Formula, Space group, System, Functional, Remark, Result
La₂AsTe, R-3m, -, HSE, -, volume per atom 31.5 Å3/atom
Li3MoO3F3, R3, at 6 GPa, GGA-PBEsol, -, volume per atom 9.4 Å3/atom
Ga₃AlN₃As, Cm, -, HISS, doubtful, calculated smallest valence-to-conduction band gap at the same k-point 0.653 eV
HfZrB₄, Immm, using the HfTaB₄ cell parameters, HSE, -, calculated VBM–CBM gap 0.00 eV